Compound & System & Theory & Remark & Position of the slab's highest filled level prior to reaction, with the vacuum level set to zero [eV] & Lowest unoccupied level of the slab relative to the vacuum level before reaction [eV] & E$_{HOMO}$ − E$_{vac}$ of the slab (after the step, any gaseous product desorbed) [eV] & Lowest unoccupied eigenvalue of the reacted slab, referenced to the vacuum level, with no gas-phase products present [eV] \\
\hline
a-SiO$_2$ with 4.1 surface OH sites per nm² & etch step (*O)SiF3 + SF4(g) → *OSF3 + SiF4(g) (SF4 breaking the last Si-O back bond; once the site has reacted with 2 HF), surface Si with pre-reaction bonds to F of 1.56, 1.57 and 1.57 Å and to O of 1.60 Å, of which the 1.60 Å one breaks, lateral cell area 1.45 nm² & r²SCAN+rVV10 & one patch of a glass that a learned potential made; one site of one small amorphous model; the surface is metastable, as it has a lower form & -8.19 & -1.76 & -7.72 & -2.42 \\